{"formula": "Si5C3", "sg": "P3m1", "xc": "MEAM (force field)", "ΔH_mix from the P63/mmc end members C and Si [meV/atom]": 102.8}